DFT results

YZrAl2 [Pmmm]
functional: r²SCAN
Fermi-level DOS projected onto Y 4d orbitals (per eV per Y atom): 0.72
Fermi-level DOS projected onto Zr 4d orbitals (per eV per Zr atom): 1.00
Fermi-level DOS projected onto Al 3p orbitals (per eV per Al atom): 0.24